DFT results

Calculations on an I substitutional on Te in ZnTe with DD-RSH-CAM yield a shortest I–Zn bond length, q = -1 of 2.65 Å and an off-center displacement of I (charge state -1) of 0.48 Å.